With TM, we obtain for N2Sc2Zr (space group Immm, #71) a density of states within about 0.4 eV of the Fermi energy of 0.477 states/eV per atom.
With PBEsol, we obtain for Al3AsGaN3 (space group Cm, #8) a density of states within about 0.4 eV of the Fermi energy of 0.051 states/eV per atom and an energy relative to the composition-weighted average of Ga4N3As and Al4N3As in their Cm forms of -33.88 meV per atom.
Calculations on AuOsRuSc3 (space group I4/mmm, #139) with HSE06 yield a density of states within about 0.4 eV of the Fermi energy of 0.317 states/eV per atom, a Voigt–Reuss–Hill shear modulus of 76.05 GPa, an E_VRH of 194.3 GPa, an ω_max(Γ) of the simulation cell of 329.6 1/cm, an energy relative to the composition-weighted average of Sc3Ru2Au and Sc3Os2Au in their P4/mmm forms of -2.010 meV per atom and a ν (Hill average) of 0.277.
With rSCAN, we obtain for C2MoSiTi2 (space group P63mc, #186) a density of states within about 0.4 eV of the Fermi energy of 0.348 states/eV per atom.
With rMS-RPBEl, we obtain for PV (space group P-6m2, #187) (remark: doubtful: the average over energy may be far from the value at the Fermi level itself, and can even change the other way) a density of states within about 0.4 eV of the Fermi energy of 0.434 states/eV per atom.
Calculations on Zr8Pt2AgAu (space group I4/mmm) with HSE06 yield a density of states within about 0.4 eV of the Fermi energy of 0.465 states/eV per atom.
With OFR2, we obtain for AsIn4NP2 (space group Pmm2, #25) a density of states within about 0.4 eV of the Fermi energy of 0.041 states/eV per atom.
With r²SCAN+rVV10, we obtain for GaHf3Ir6Zn2 (space group Immm, #71) a density of states within about 0.4 eV of the Fermi energy of 0.264 states/eV per atom.
With PBEsol, we obtain for ordered Hf1.75Ti0.25N (space group Imm2, #44) a density of states within about 0.4 eV of the Fermi energy of 0.433 states/eV per atom and an ω_max(Γ) of the simulation cell of 583.5 1/cm.
With PBEsol, we obtain for spinel CuGa2O4 a density of states within about 0.4 eV of the Fermi energy of 0.488 states/eV per atom, a spin polarization around the Fermi energy of -69.63 % and a largest atomic spin magnetic moment of 0.617 μ_B.
With BEEF-vdW, we obtain for Au6Hg2Pt3Zn (space group Cmm2, #35) a density of states within about 0.4 eV of the Fermi energy of 0.332 states/eV per atom and an energy relative to the composition-weighted average of PtAu2Zn and PtAu2Hg in their P4mm forms of 13.40 meV per atom.
Calculations on Au2InTi3 (space group P4/mmm, #123) with r²SCAN yield a density of states within about 0.4 eV of the Fermi energy of 0.743 states/eV per atom, a spin polarization around the Fermi energy of 15.64 % and a largest atomic spin magnetic moment of 0.873 μ_B.
With LDA, we obtain for CuRh3Sc2Si4 (space group C222, #21) a density of states within about 0.4 eV of the Fermi energy of 0.454 states/eV per atom.
With HSE06, we obtain for ordered Ta0.25Nb0.75VAl (space group Pmm2, #25) a density of states within about 0.4 eV of the Fermi energy of 0.584 states/eV per atom.
With HSEsol, we obtain for CaPd2Zn2 (space group Fmmm) a density of states within about 0.4 eV of the Fermi energy of 0.278 states/eV per atom.
With PBEsol, we obtain for Nb3Mn2Ag (space group P4/mmm) a density of states within about 0.4 eV of the Fermi energy of 0.765 states/eV per atom and an ω_max(Γ) of the simulation cell of 297.7 1/cm.
Calculations on Bi3La3SeTe2Y3 (space group Cm, #8) (P = 2 GPa) with HSE06 yield a density of states within about 0.4 eV of the Fermi energy of 0.378 states/eV per atom.
With HSE06, we obtain for BiIn6SbTe4 (space group C2/m, #12) a density of states within about 0.4 eV of the Fermi energy of 0.285 states/eV per atom.
Calculations on AsGePZn (space group Cm, #8) with HSE06 yield a density of states within about 0.4 eV of the Fermi energy of 0.038 states/eV per atom.
With r²SCAN, we obtain for Ga4Al2N4SbP (space group Cm) a density of states within about 0.4 eV of the Fermi energy of 0.072 states/eV per atom.
With rVV10, we obtain for Ti2SSe3 (space group C2/m) a density of states within about 0.4 eV of the Fermi energy of 0.371 states/eV per atom.
Calculations on AlInZn (space group P4/nmm, #129) with LDA (remark: doubtful) yield a density of states within about 0.4 eV of the Fermi energy of 0.337 states/eV per atom.
Calculations on W8Al3B (space group P422) with HSE06 yield a density of states within about 0.4 eV of the Fermi energy of 0.443 states/eV per atom.
With r²SCAN+D3(BJ), we obtain for ordered TiS0.5Se0.5Te (space group P3m1, #156) a density of states within about 0.4 eV of the Fermi energy of 0.466 states/eV per atom.